## Hf2Pd9Sn [No. 123]
HSE06 results
density of states within about 0.4 eV of the Fermi energy: 0.129 states/eV per atom

## LuAu3 [No. 59]
LDA (VWN) results
density of states within about 0.4 eV of the Fermi energy: 0.352 states/eV per atom

## SnSbTe3 [No. 11], Si_Sb defect, substituted fraction x = 1/8
HISS results
density of states within about 0.4 eV of the Fermi energy: 0.340 states/eV per atom

## SrCaCuGe2Si [No. 69], Ti_Ca defect, substituted fraction x = 1/4
r²SCAN results
density of states within about 0.4 eV of the Fermi energy: 0.239 states/eV per atom
spin polarization near the Fermi level: 9.83 %

## CoSi4 [No. 152], neutral V_Si defect (site 3 of 3), 30 atoms per supercell
LDA results
remark: doubtful: the average over energy may be far from the value at the Fermi level itself, and can even change the other way
density of states within about 0.4 eV of the Fermi energy: 0.277 states/eV per atom

## HfPd5Cu2 [No. 12]
HISS results
density of states within about 0.4 eV of the Fermi energy: 0.204 states/eV per atom

## Ca2Ru2O7 [No. 141], Gd_Ca defect, substituted fraction x = 1/8
HSE06 results
density of states within about 0.4 eV of the Fermi energy: 0.087 states/eV per atom
spin polarization near the Fermi level: -83.55 %
max. atomic spin moment ms: 6.894 μB

## 6H-BaFeO3 [P63/mmc], Si substituting for O (site 1 of 2), 1 in 18
AM05 results
density of states within about 0.4 eV of the Fermi energy: 0.469 states/eV per atom
spin polarization near the Fermi level: -32.05 %
cell spin magnetic moment: 19.87 μB
max. atomic spin moment ms: 3.342 μB

## Sr3Zn8Ga3 [No. 2], neutral V_Ga defect (5-fold site), 28 atoms per supercell
r²SCAN results
density of states within about 0.4 eV of the Fermi energy: 0.376 states/eV per atom

## Ni6InSb [P4/mmm], Mn substituting for Ni (next to 4 In and 8 Ni), 1 in 24
r2SCAN+rVV10 results
density of states within about 0.4 eV of the Fermi energy: 0.589 states/eV per atom
spin polarization near the Fermi level: -11.11 %
cell spin magnetic moment: 5.13 μB
max. atomic spin moment ms: 3.833 μB

## La3BiO [No. 166], Ge_Bi defect, substituted fraction x = 1/7
r2SCAN+rVV10 results
density of states within about 0.4 eV of the Fermi energy: 0.970 states/eV per atom

## Sn3Si8C3 [No. 8], neutral V_Si defect (site 3 of 8), 42 atoms per supercell
AM05 results
density of states within about 0.4 eV of the Fermi energy: 0.253 states/eV per atom

## Ag6ZnGa [P4/mmm]
HSE06 results
density of states within about 0.4 eV of the Fermi energy: 0.248 states/eV per atom

## HfZr3N [No. 221]
AM05 results
density of states within about 0.4 eV of the Fermi energy: 0.867 states/eV per atom

## ZrTiSe4 [No. 10], Hf_Zr defect, substituted fraction x = 1/4
rVV10 results
density of states within about 0.4 eV of the Fermi energy: 0.306 states/eV per atom

## HfPd2Ag [No. 123]
vdW-DF3-opt2 results
density of states within about 0.4 eV of the Fermi energy: 0.363 states/eV per atom

## TaNi [P4/mmm]
PBEsol results
density of states within about 0.4 eV of the Fermi energy: 0.911 states/eV per atom

## Ca2Ag4Al5 [No. 69], Sn_Al defect (site 3 of 3), substituted fraction x = 1/15
HSE06 results
density of states within about 0.4 eV of the Fermi energy: 0.272 states/eV per atom

## ZrIr3B4 [No. 176]
r2SCAN+SOC results
density of states within about 0.4 eV of the Fermi energy: 0.273 states/eV per atom

## MgScPdNi [F-43m], neutral Sc-on-Mg antisite, 32-atom cell
PBEsol results
density of states within about 0.4 eV of the Fermi energy: 0.619 states/eV per atom

## Nb3Mo2 [I4/mmm]
r2SCAN+SOC results
density of states within about 0.4 eV of the Fermi energy: 0.800 states/eV per atom

## Ti3AlC [No. 221], Si_C defect, substituted fraction x = 1/8
LDA results
density of states within about 0.4 eV of the Fermi energy: 0.752 states/eV per atom

## Hf3ZrC2N2 [C2/m], neutral C vacancy, 32-atom cell
HSE06 results
density of states within about 0.4 eV of the Fermi energy: 0.203 states/eV per atom

## W6SeS3 [No. 38]
HSE06 results
density of states within about 0.4 eV of the Fermi energy: 0.581 states/eV per atom